ditungsten nitride (W2N) in #141, freestanding 0.93-nm-diameter nanowire oriented along the [100] direction, longitudinal transport at 300 K, one 24-atom W16N8 unit per period, from projections onto atom-centered spheres
functional: r2SCAN
ballistic conductance projected onto the under-coordinated atoms, normalised to the total: 36.0 %

HF2⁻-mediated W–O bond scission in the WO3 model cluster WO2(OH)-OWO2OH in water, 1 more explicit water molecule(s), etchant 1 M, mechanism in which the metal first takes up the new group
functional: ωB97M-V/SMD//B3LYP-D4
remark: this method missed its lab check; the metal has fewer neighbors than in many solids, so may react far more easily than its film; the metal may hold too few waters; with so few waters the barrier may be far off; ωB97M-V's barriers on metals are below measured ones; forms with a further bridge, which can be much lower, were left out
gas-phase electronic energy term in the Gibbs free energy barrier ΔG‡ at 25 °C: 8.5 kJ mol⁻¹
contribution of implicit solvation to the free energy of activation at 25 °C: 39.7 kJ mol⁻¹
ΔZPE term of the free-energy barrier ΔG‡ at 25 °C: -7.7 kJ mol⁻¹
thermal enthalpy term ΔH‡_therm of the Gibbs energy of activation at 25 °C: -1.6 kJ mol⁻¹
−TΔS contribution to ΔG‡ at 25 °C: -0.5 kJ mol⁻¹

splitting of Hf(NH3)Br4* into HfBr4* + NH3* on the mixed hafnium/nitrogen-terminated HfN(100) surface
functional: RPBE//rev-vdW-DF2
remark: this method puts whole depositions too far uphill
reaction energy relative to isolated adsorbed species, without coadsorbate interactions: 0.12 eV

gas-phase dissociative ionization e⁻ + SiCl3(hmds) → SiCl3⁺ + hmds + 2 e⁻, hmds: bis(trimethylsilyl)amido
functional: r²SCAN-D4//ωB97X-D3(BJ)
remark: not checked against measurements
thermodynamic energy threshold E_thr at 0 K: 12.39 eV

(101)-oriented alpha-cristobalite SiO2 with 4.9 Q3 Si-OH surface sites per nm², band of the Si-O stretch of OH bonded to Si (mixed with the bend of OH bonded to Si; motion of the slab's own bonds; 6 modes per cell) at the reacting site before the step O-H* + HfCp(NMe2)3 → O-Hf(C5H5)(NMe2)2* + HNMe2, 1.6 nm² surface cell
functional: r²SCAN+rVV10
remark: not checked against measurements
infrared intensity I⊥ (per cell, field perpendicular to the surface plane): 480 km/mol

wurtzite aluminum nitride, silver-on-aluminum substitution, charge +1, spin 3/2, about C3v symmetry, nucleus: N with 3 Al at 1.88 to 1.90 Å and 1 Ag at 2.12 Å, 2.12 Å from the atom with the most spin, mean of 3 alike
functional: PBEsol on HSE06 geometries
a_iso(¹⁴N): 4.05 MHz
dipolar hyperfine coupling T of ¹⁴N (A∥ = A_iso + 2T): 5.72 MHz
CQ(¹⁴N): 3.46 MHz
integrated spin magnetization in the atom's Voronoi volume: 0.445 electrons

diffusion of the pair of substitutional B and a vacancy on Si sites along the Σ5 (310)[001] symmetric tilt grain boundary in fluorite CoSi2
functional: r2SCAN
remark: not checked against measurements; a lower path may exist
barrier height for diffusive migration along [001]: 3.09 eV
barrier height for diffusive migration along [1-30]: 3.20 eV
lowest-direction migration energy relative to bulk: 1.68 eV
migration barrier in the easiest direction minus the bulk's, plus the segregation energy: -1.03 eV

the gas-phase ion-pair formation e⁻ + BMe2(NiPr2) → BMe(NiPr2)⁺ + CH3⁻ + e⁻
functional: ωB97M-V//ωB97X-D3(BJ)
remark: not checked against measurements
thermodynamic energy threshold E_thr at 0 K: 9.32 eV